Q: What does HISS give for an O dangling bond (backed by one Si) with added F near the interface of SiO2 on the polar faces of 4H-SiC (3.3 Å into the amorphous SiO2 from interface 1, the Si face, (0001), of 4H-SiC against SiO2) (remark: one site in one model; a metastable level in HSE06; a lower structure may be missing; the passivant doesn't stay bonded at the defect; the defect moves or rebonds away from this site; a nearby site is lower; a lower state of another sort isn't counted; its depth differs with its charge; the same calculation in HSE06 missed its lab check)?
A: The (+1/0) charge transition level above the VBM of 4H-SiC is 1.73 eV and the (0/-1) charge transition level above the VBM of 4H-SiC is 1.70 eV.